Computed values

TiN (100), bare, reaction [C6H6N]* + Ru(acac)2(CO)2 → [C6H6N]Ru(acac)2(CO)* + CO (Ru(acac)2(CO)2 = bis(acetylacetonato)dicarbonylruthenium) at a full inhibitor layer of aniline (bound by aniline → C6H6N* + ½ H2; 4.5 per nm²), supercell area of 1.78 nm²
functional: r²SCAN+rVV10
remark: not checked against measurements; from a constrained structure, not a true saddle
TS energy relative to separated reactants: 5.44 eV
E$_{a}$ from the adsorbed state: 6.07 eV

clean ruthenium (0001) surface, reaction SiH2(NEt2)2 → C8H21N2Si* + H* (by C-H scission; SiH2(NEt2)2 = bis(diethylamino)silane) at a full inhibitor layer of butanethiol (bound by BuSH → C4H9S* + ½ H2; 5.7 per nm²), less one molecule per cell,, supercell area of 1.57 nm²
functional: rev-vdW-DF2//r²SCAN+rVV10
remark: not checked against measurements; an unconfirmed saddle
TS energy relative to separated reactants: 0.83 eV
E$_{a}$ from the adsorbed state: 1.42 eV
transition-state energy difference between the inhibited and uninhibited surfaces (inhibited − uninhibited, each at its best site): 3.88 eV